DFT-r2SCAN gives orthorhombic Y₃CoGe₇ (space group Amm2) a lightness (L*) of 81, an a* (CIELAB colour) of 0.00, a yellowness (b*) of 1 and a C*ab of 1.